Ru [P6₃/mmc], H–vacancy complex, H neighboring 3 Ru, incl. vacancy formation, μ_H from H₂(g); RPBE on rescaled r2SCAN geometries (remark: not checked against measurements); solution energy (without zero-point energy): 2.59 eV; solution energy (with zero-point energy from r2SCAN): 2.63 eV
methyl-terminated amorphous SiO₂ with residual OH (2.8 Si-CH₃ and 1.4 OH per nm²), a model of SiOCH, reaction CHO2* + H2 → HCOOH + H* at a full inhibitor layer of HCOOH (bound by HCOOH + OH* → CHO2* + H2O; 1.4 per nm²), 1.45 nm² slab cell, gas phase at 10 Pa; transition-state theory on rev-vdW-DF2//r2SCAN+rVV10 (remark: r2SCAN+rVV10 missed its lab check on layers' densities and losses; one patch of a glass that a learned potential made; the slab may have a lower form); Arrhenius activation energy of the reaction from the adsorbed state (250 °C): 1.78 eV; log10 of the rate constant of the reaction from the adsorbed state in s⁻¹ (250 °C): -8.0; log10 of the reverse rate constant in s⁻¹ (250 °C): 2.2; log10 of the reaction probability per collision (250 °C): -20.1
InGaZnO4 [P2/m], Zn on Ga's site next to Zn on Ga's site, Ga and Zn ordered in rows, charge 0, spin 1, about C2h symmetry, nucleus: Ga with 5 O at 1.86 to 2.20 Å, 3.8 Å from the atom with the most spin, mean of 4 alike; r2SCAN on HSE06 geometries (remark: the isotropic part lacks core polarization; in a test radical the isotropic part was over 25% off the all-electron value); isotropic ⁶⁹Ga hyperfine coupling a: -4.19 MHz; axial ⁶⁹Ga hyperfine coupling b (A∥ = a + 2b): 0.13 MHz
gaseous ZrCl2(NMe2), name: dichloro(dimethylamido)zirconium; r2SCAN-D4//ωB97X-D3(BJ) (remark: not checked against measurements); vertical ionization energy: 6.87 eV; adiabatic ionization energy: 6.77 eV; vertical electron affinity: 0.54 eV; adiabatic electron affinity: 0.62 eV; anion vertical detachment energy: 0.65 eV